{"compound": "cubic KLiS", "space_group": "F4̄3m, no. 216", "method": "vdW-DF2", "remark": "doubtful: the cell and its end members may not have kept one structure", "energy of mixing from Li2S and K2S in the Fm-3m structure [meV/atom]": 231.6}
{"compound": "K7LiS4", "space_group": "P-43m", "method": "PET-OMAD-S (machine-learned potential)", "remark": "doubtful: the cell and its end members may not have kept one structure", "energy of mixing from Li2S and K2S in the Fm-3m structure [meV/atom]": 70.33}
{"compound": "cubic K₃Li₅S₄", "space_group": "P4̄3m, no. 215", "method": "LDA", "remark": "doubtful: the cell and its end members may not have kept one structure", "energy of mixing from Li2S and K2S in the Fm-3m structure [meV/atom]": 221.6}